Simulation summary

Within r2SCAN, Ag on Zn's site next to Mg on Zn's site in wurtzite ZnO [P63mc] (charge -1) (remark: such values missed their lab check) is found to have an O 1s XPS binding energy shift from the pristine host (initial-state approximation, one atom 1.3 Å away from the defect center) of -1.24 eV, an O 1s XPS binding energy shift from the pristine host (initial-state approximation, one atom 2.2 Å away from the defect center) of -0.55 eV, an O 1s ΔBE (initial state, defective minus perfect crystal, 2-atom average at 2.8 Å from the defect center) of -0.94 eV, an O 1s XPS binding energy shift from the pristine host (initial-state approximation, one atom 3.1 Å away from the defect center) of -0.58 eV, an O 1s XPS binding energy shift from the pristine host (initial-state approximation, one atom 3.2 Å away from the defect center) of -0.58 eV and an O 1s XPS binding energy shift from the pristine host (initial-state approximation, one atom 3.8 Å away from the defect center) of -0.84 eV.
A complex of a vacancy on the O sublattice and Ca substituting for Hf in monoclinic HfO2 (defect charge 0, O site with CN = 3, host d(O–Hf) = 2.04–2.14 Å) was studied in r2SCAN (remark: such values missed their lab check), where its O 1s BE shift vs. defect-free bulk in the initial-state approximation (single atom 3.1 Å from the defect centre, 2nd highest in value of 3 environments at this distance) equals 0.27 eV, its initial-state O 1s core-level binding-energy shift relative to the perfect crystal (single atom 3.1 Å from the defect center, highest value among 3 inequivalent sites at that distance) equals 0.59 eV, its O 1s ΔBE (initial state, defective minus perfect crystal, 2-atom average at 3.2 Å from the defect center) equals -0.48 eV, its O 1s XPS binding energy shift from the pristine host (initial-state approximation, one atom 3.3 Å away from the defect center) equals 0.05 eV, its O 1s XPS binding energy shift from the pristine host (initial-state approximation, one atom 4.1 Å away from the defect center) equals 0.06 eV and its O 1s XPS binding energy shift from the pristine host (initial-state approximation, one atom 5.1 Å away from the defect center) equals 0.53 eV.
Within r2SCAN, Al on Y's site next to Si on Y's site in cubic Y2O3 [Ia-3] (charge +1, on the Y site with 6 O at 2.28 Å and the Y site with 6 O at 2.25 to 2.33 Å) (remark: such values missed their lab check) is found to have an O 1s XPS binding energy shift from the pristine host (initial-state approximation, one atom 3.5 Å away from the defect center) of -0.35 eV, an O 1s XPS binding energy shift from the pristine host (initial-state approximation, one atom 3.6 Å away from the defect center) of 0.13 eV, an O 1s XPS binding energy shift from the pristine host (initial-state approximation, one atom 3.7 Å away from the defect center) of 0.96 eV and an O 1s XPS binding energy shift from the pristine host (initial-state approximation, one atom 3.8 Å away from the defect center) of 0.25 eV.
A complex of Si substituting for Al and Ca substituting for La in rhombohedral LaAlO3 [R-3c] (net charge 0 e) was studied in r2SCAN (remark: such values missed their lab check), where its initial-state O 1s core-level binding energy shift relative to the pristine crystal for an atom 3.1 Å from the defect center (higher value of 2 inequivalent site types at that distance) equals 0.35 eV, its initial-state ΔEB(O 1s) w.r.t. perfect crystal (avg. of 2 atoms at r = 3.2 Å from defect center, lower-valued of 2 site types at this r) equals -0.09 eV, its initial-state O 1s core-level binding energy shift relative to the pristine crystal for an atom 3.2 Å from the defect center (higher value of 2 inequivalent site types at that distance) equals 0.34 eV, its O 1s XPS binding energy shift from the pristine host (initial-state approximation, one atom 3.9 Å away from the defect center) equals -0.19 eV, its O 1s XPS binding energy shift from the pristine host (initial-state approximation, one atom 4.1 Å away from the defect center) equals -0.12 eV and its O 1s XPS binding energy shift from the pristine host (initial-state approximation, one atom 4.3 Å away from the defect center) equals -0.09 eV.